Calculated properties

AuRbTe in Pmma, no. 51
functional: r2SCAN+rVV10
theoretical band gap: 1.18 eV